[r2SCAN] Pd3AuIn (Cmcm), (100) facet, slab thickness = 9.2 Å: surface energy = 1.24 J/m2
[PET-MAD-S 1.6 (machine-learned potential)] Ba2La4As3N2 (I4/mmm), (101) facet, slab thickness = 4.8 Å: surface energy = 0.63 J/m2
[PBEsol] Au3VSe4 (P-43m), neutral Au vacancy, 32-atom supercell, referenced to the pure elements: formation energy = -0.10 eV
[HSE06] Rh3Bi2S2 (R-3m), neutral Rh vacancy, 28-atom supercell, referenced to the pure elements (remark: doubtful: it includes the strain energy of another functional's geometry): formation energy = 0.48 eV
[HSE06] Pt2AgZn2 (P4/mbm), (100) facet, slab thickness = 3.7 Å (remark: doubtful: the k-mesh, or the interpolation on it, may be too coarse): work function = 4.71 eV
[r²SCAN+rVV10] La5In3O (Fmmm), Ge on the In site (9-fold site), on 1 of 12 sublattice sites (remark: doubtful: the average over energy may be far from the value at the Fermi level itself, and can even change the other way): density of states within about 0.4 eV of the Fermi level = 0.840 states/eV per atom
[r2SCAN] RhCoZnAl (F-43m), (110) facet, slab thickness = 6.2 Å: net magnetic moment = 0.35 μB/atom
[PBEsol+SOC] CoNi (P-6m2): computed band gap = 0.00 eV
[optB88-vdW] NbWMoCu (F-43m), Pd on the Cu site, on 1 of 8 sublattice sites (remark: doubtful: it includes the strain energy of another functional's geometry): substitution energy = -0.48 eV
[PET-OMat-S (machine-learned potential)] CaMgCu4Si2Se6Te2 (Cm): shear modulus (Hill average) = 17.87 GPa, Young's modulus (Hill average) = 47.41 GPa, highest zone-centre vibration of the computed cell = 392.9 cm⁻¹, energy of mixing from MgCu2SiSe3Te and CaCu2SiSe3Te in the Cm structure = 10.67 meV/atom, Poisson's ratio (Hill average) = 0.327, longitudinal speed of sound in a polycrystal = 3.839 km/s
[r2SCAN] zircon-type ScAsO4 (I4_1/amd), (110) facet, slab thickness = 4.8 Å: electron affinity = 4.24 eV
[PBEsol] Sr2CaRuO6 (Fm-3m) (remark: not the ground state): elastic Debye temperature = 378.6 K
[HISS] BaNi2Cu3 (Cmcm): density of states within about 0.4 eV of the Fermi level = 0.354 states/eV per atom
[PBEsol] Sc3NiGa3Ge2 (P-62m), (10-10) surface, 17.2 Å film: density of states within about 0.2 eV of the Fermi level = 0.434 states/eV per atom
[r2SCAN] ordered Sc0.625Al0.375N (P4mm), Si on the Al site (site 2 of 2), 16.7% Si-doped: lattice constant a = 4.470 Å, lattice constant c = 8.433 Å, mean distance from the doped site to its 6 nearest neighbours = 2.120 Å
[PET-MAD-S 1.6 (machine-learned potential)] Pd5CuIn4 (P4/mmm): bulk modulus = 120 GPa
[rMS-RPBEl] InP, (110) film, about 10 Å thick, with Sb for the outermost P: electron affinity = 3.76 eV
[PET-OMat-S (machine-learned potential)] ScNiSn (F-43m), (110) facet, slab thickness = 8.6 Å: surface energy = 1.16 J/m2
[rVV10] Mg2VI6 (P-1), Cl substituting for I (next to 3 Mg), 1 in 24: net spin moment of the cell = 12 μB, largest spin moment on one atom = 2.734 μB
[SevenNet-0+D3(BJ) (machine-learned potential)] ordered Sn0.5Ge0.5SSe (Cm): formation energy = -0.39 eV/atom
[HSE03] ZrTi4Ir (C2/m), (100) facet, slab thickness = 12.1 Å: work function = 3.48 eV
[PET-OMat-S (machine-learned potential)] Ba2CuSn3 (Fmmm), neutral Cu vacancy, 24-atom supercell, referenced to the pure elements: formation energy = 0.37 eV
[PBEsol] W6P5N (P-62m): volume = 13.6 Å³/atom
[optB88-vdW] Sr5Pd2Ag (Fmmm), neutral Sr vacancy (3-fold site), 32-atom cell: density of states within about 0.4 eV of the Fermi level = 0.611 states/eV per atom
[DD-r²SCANH] FrTl2F7 (Cmmm), neutral Tl vacancy, 30 atoms/cell: computed gap between filled and empty levels = 4.558 eV, net spin moment of the cell = 3 μB, largest spin moment on one atom = 0.834 μB
[WC] Fe3Ir (Pmmn), (100) facet, slab thickness = 8.0 Å (remark: doubtful: it includes the strain energy of another functional's geometry): surface energy = 2.76 J/m2
[r2SCAN] InCoF6 (R-3): lattice constant a = 5.101 Å, lattice constant c = 13.91 Å
[WC] orthorhombic SrSnO3 (Pnma), In on the Sr site, on 1 of 8 sublattice sites: computed widest gap near the Fermi level = 1.421 eV, computed gap between filled and empty levels = 0.000 eV; vs experiment: undoped SrSnO3 (perovskite, Pnma): optical gap 4.06 eV
[PBEsol] Mn3Ni (P6_3/mmc), (0001) facet, slab thickness = 5.9 Å (remark: doubtful): density of states within about 0.2 eV of the Fermi level = 1.145 states/eV per atom, spin polarisation near the Fermi level = -26.45 %, largest spin moment on one atom = 0.895 μB
[r2SCAN] CsClF2 (C2/m): lattice constant a = 8.559 Å, lattice constant b = 4.925 Å, lattice constant c = 5.576 Å
[r2SCAN] AgInSe2O8 (C2/m), neutral interstitial Se, 36-atom supercell, referenced to the pure elements: formation energy = 1.21 eV
[PBEsol] La2MnRh3Sb4 (P-4m2), neutral Sb vacancy (site 3 of 3), 30-atom supercell, referenced to the pure elements: formation energy = 3.07 eV